DFT results

SrAu2SiSe4 (I222) by r²SCAN+rVV10 and r²SCAN -> wavenumber of the most intense Raman band 193 cm^-1, area percentage of the strongest Raman peak 46, Raman scattering efficiency of the most intense mode 3700 ×10⁻⁹ per cm per sr, Raman scattering efficiency dS/dΩ summed over all modes 7900 ×10⁻⁹ per cm per sr, average high-frequency dielectric constant ε_∞ 6.89
indium beta-alumina (Al11InO17) by DFT-r2SCAN -> wavenumber of the most intense Raman band 256 cm^-1, area percentage of the strongest Raman peak 13, Raman scattering efficiency of the most intense mode 5.8 ×10⁻⁹ per cm per sr, Raman scattering efficiency dS/dΩ summed over all modes 45 ×10⁻⁹ per cm per sr, average high-frequency dielectric constant ε_∞ 3.07
triclinic Ti2ZrO6 (P1) by DFT-r2SCAN -> wavenumber of the most intense Raman band 629 cm^-1, area percentage of the strongest Raman peak 6, Raman scattering efficiency of the most intense mode 220 ×10⁻⁹ per cm per sr, Raman scattering efficiency dS/dΩ summed over all modes 3600 ×10⁻⁹ per cm per sr, average high-frequency dielectric constant ε_∞ 5.91
rhombohedral Ta3SbP6O24 (R3) by DFT-r2SCAN -> wavenumber of the most intense Raman band 1250 cm^-1, area percentage of the strongest Raman peak 36, Raman scattering efficiency of the most intense mode 360 ×10⁻⁹ per cm per sr, Raman scattering efficiency dS/dΩ summed over all modes 1000 ×10⁻⁹ per cm per sr, average high-frequency dielectric constant ε_∞ 3.23
tetragonal GaAgGeSe4 (I-4) by r²SCAN+rVV10 and r²SCAN -> wavenumber of the most intense Raman band 177 cm^-1, area percentage of the strongest Raman peak 48, Raman scattering efficiency of the most intense mode 4800 ×10⁻⁹ per cm per sr, Raman scattering efficiency dS/dΩ summed over all modes 10000 ×10⁻⁹ per cm per sr, average high-frequency dielectric constant ε_∞ 7.26
Zn2InTaN4 (Pmn21) by DFT-r2SCAN -> wavenumber of the most intense Raman band 811 cm^-1, area percentage of the strongest Raman peak 31, Raman scattering efficiency of the most intense mode 430 ×10⁻⁹ per cm per sr, Raman scattering efficiency dS/dΩ summed over all modes 1400 ×10⁻⁹ per cm per sr, average high-frequency dielectric constant ε_∞ 6.15
3R-ScAgO2 by DFT-r2SCAN -> wavenumber of the most intense Raman band 389 cm^-1, area percentage of the strongest Raman peak 89, Raman scattering efficiency of the most intense mode 230 ×10⁻⁹ per cm per sr, Raman scattering efficiency dS/dΩ summed over all modes 260 ×10⁻⁹ per cm per sr, average high-frequency dielectric constant ε_∞ 5.38
tetragonal Ti2SrBaN4 (P4mm) by DFT-r2SCAN -> wavenumber of the most intense Raman band 808 cm^-1, area percentage of the strongest Raman peak 28, Raman scattering efficiency of the most intense mode 1700 ×10⁻⁹ per cm per sr, Raman scattering efficiency dS/dΩ summed over all modes 6000 ×10⁻⁹ per cm per sr, average high-frequency dielectric constant ε_∞ 7.47
hexagonal Mo3Zn2O8 (P63mc) by r²SCAN+U and r²SCAN -> wavenumber of the most intense Raman band 462 cm^-1, area percentage of the strongest Raman peak 16, Raman scattering efficiency of the most intense mode 690 ×10⁻⁹ per cm per sr, Raman scattering efficiency dS/dΩ summed over all modes 4200 ×10⁻⁹ per cm per sr, average high-frequency dielectric constant ε_∞ 6.17
KNaSnF6 (Pna21) by DFT-r2SCAN -> wavenumber of the most intense Raman band 575 cm^-1, area percentage of the strongest Raman peak 41, Raman scattering efficiency of the most intense mode 23 ×10⁻⁹ per cm per sr, Raman scattering efficiency dS/dΩ summed over all modes 56 ×10⁻⁹ per cm per sr, average high-frequency dielectric constant ε_∞ 1.90
trigonal HgMgS2 (P3m1) by DFT-r2SCAN -> wavenumber of the most intense Raman band 197 cm^-1, area percentage of the strongest Raman peak 41, Raman scattering efficiency of the most intense mode 400 ×10⁻⁹ per cm per sr, Raman scattering efficiency dS/dΩ summed over all modes 990 ×10⁻⁹ per cm per sr, average high-frequency dielectric constant ε_∞ 5.72
monoclinic Nb3O7F (Cm) by DFT-r2SCAN -> wavenumber of the most intense Raman band 668 cm^-1, area percentage of the strongest Raman peak 32, Raman scattering efficiency of the most intense mode 1600 ×10⁻⁹ per cm per sr, Raman scattering efficiency dS/dΩ summed over all modes 5000 ×10⁻⁹ per cm per sr, average high-frequency dielectric constant ε_∞ 5.02
MgC2S2O6F6 (R-3) by r²SCAN+rVV10 and r²SCAN -> wavenumber of the most intense Raman band 768 cm^-1, area percentage of the strongest Raman peak 15, Raman scattering efficiency of the most intense mode 22 ×10⁻⁹ per cm per sr, Raman scattering efficiency dS/dΩ summed over all modes 150 ×10⁻⁹ per cm per sr, average high-frequency dielectric constant ε_∞ 2.11
hexagonal La3WO9B (P63) by DFT-r2SCAN -> wavenumber of the most intense Raman band 799 cm^-1, area percentage of the strongest Raman peak 19, Raman scattering efficiency of the most intense mode 130 ×10⁻⁹ per cm per sr, Raman scattering efficiency dS/dΩ summed over all modes 670 ×10⁻⁹ per cm per sr, average high-frequency dielectric constant ε_∞ 4.21